DFT results

gaseous Y(NCO)3⁺, doublet, cation of: tris(isocyanato)yttrium by ωB97X-D3(BJ) → shortest centre–ligand Y–N bond distance 2.060 Å, longest Y–N distance from the central atom to a ligand 2.185 Å, narrowest N–Y–N angle 68 degrees, largest N–Y–N bond angle 116 degrees